We ran DFT (LDA) on NbPd2Al in P6_3/mmc and found that its density of states within about 0.4 eV of the Fermi energy is 0.622 states/eV per atom. When LaYAg2 in Fm-3m is calculated with hybrid DFT (HSE06), the density of states within about 0.4 eV of the Fermi energy is 0.641 states/eV per atom. When BaAg2Ga in R-3m is calculated with DFT (r2SCAN), the density of states within about 0.4 eV of the Fermi energy is 0.515 states/eV per atom. When WIr2Ga in P4/mmm is calculated with hybrid DFT (HSE06), the density of states within about 0.4 eV of the Fermi energy is 0.245 states/eV per atom. When RhAuCd2In2 in P4/mmm (2/2 SL) is calculated with DFT (r2SCAN), the density of states within about 0.4 eV of the Fermi energy is 0.436 states/eV per atom. When FePtNi in P-6m2 is calculated with DFT (r2SCAN), the density of states within about 0.4 eV of the Fermi energy is 0.671 states/eV per atom, the degree of spin polarisation around EF is -60.05 % and the maximum site-projected spin moment is 3.239 Bohr magnetons. When ordered Ba0.5Sr0.5Zn2Bi2 in P4/mmm (1/1 SL) is calculated with DFT (r2SCAN) (remark: doubtful: the k-mesh, or the interpolation on it, may be too coarse), the density of states within about 0.4 eV of the Fermi energy is 0.273 states/eV per atom. When La2Au8InAg in P-4m2 (1/1 SL) is calculated with DFT (PBEsol), the density of states within about 0.4 eV of the Fermi energy is 0.435 states/eV per atom, the shear modulus (VRH average) is 21.80 GPa, the Young's modulus E in the Hill approximation is 61.70 GPa, the isotropic Poisson ratio (VRH) is 0.415, the longitudinal sound velocity vl (polycrystalline) is 3.253 km s⁻¹ and the transverse sound velocity vt of the polycrystalline aggregate is 1.238 km s⁻¹. When Pd2AlCu in Pmma (2 + 2 superlattice) is calculated with hybrid DFT (HSE06), the density of states within about 0.4 eV of the Fermi energy is 0.197 states/eV per atom. When C54 TiSi2 in Fddd is calculated with optB86b-vdW, the density of states within about 0.4 eV of the Fermi energy is 0.367 states/eV per atom. When SrZrAs2 in P6_3/mmc is calculated with DFT (r2SCAN), the density of states within about 0.4 eV of the Fermi energy is 0.164 states/eV per atom. When Zr8Rh2FeNi in P422 (1/1 SL) is calculated with LAK, the density of states within about 0.4 eV of the Fermi energy is 1.102 states/eV per atom. We ran DFT (PBEsol) on MgAu2Ga in P6_3/mmc and found that its density of states within about 0.4 eV of the Fermi energy is 0.226 states/eV per atom. When Ga3AsSb2 in F222 is calculated with DFT (PBEsol), the density of states within about 0.4 eV of the Fermi energy is 0.386 states/eV per atom. We ran DFT (LDA) on NbMoSe4 in R3m (1 + 1 superlattice) and found that its density of states within about 0.4 eV of the Fermi energy is 0.410 states/eV per atom. We ran DFT (PBEsol) on HfFeZn2Ag2 in P-4m2 (2/2 SL) and found that its density of states within about 0.4 eV of the Fermi energy is 0.755 states/eV per atom, its degree of spin polarisation around EF is -61.79 %, its shear modulus (VRH average) is 51.07 GPa, its Young's modulus E in the Hill approximation is 135.4 GPa, its maximum site-projected spin moment is 2.419 Bohr magnetons and its isotropic Poisson ratio (VRH) is 0.325. When Ta4Nb2Mo3W3 in R-3m (1/1 SL) is calculated with rev-vdW-DF2, the density of states within about 0.4 eV of the Fermi energy is 0.752 states/eV per atom. We ran GAM on VCoSi2 in P4/nmm and found that its density of states within about 0.4 eV of the Fermi energy is 0.688 states/eV per atom. We ran MS2 on NbPd3 in Pmmn and found that its density of states within about 0.4 eV of the Fermi energy is 0.577 states/eV per atom. When YZrCoNiAl in Pmm2 (2/2 SL) is calculated with DFT (r2SCAN), the density of states within about 0.4 eV of the Fermi energy is 0.893 states/eV per atom. We ran hybrid DFT (HSE06) on Ti4CdAu in P4/mmm (1 + 1 superlattice) and found that its density of states within about 0.4 eV of the Fermi energy is 0.477 states/eV per atom. When Zr2MnZn in P4/mmm is calculated with LAK, the density of states within about 0.4 eV of the Fermi energy is 0.605 states/eV per atom. When ordered In0.5Al0.5Sb in P6_3mc is calculated with DFT (r2SCAN), the density of states within about 0.4 eV of the Fermi energy is 0.298 states/eV per atom. We ran DFT (PBEsol) on ScPtPdCd in I-4m2 and found that its density of states within about 0.4 eV of the Fermi energy is 0.439 states/eV per atom.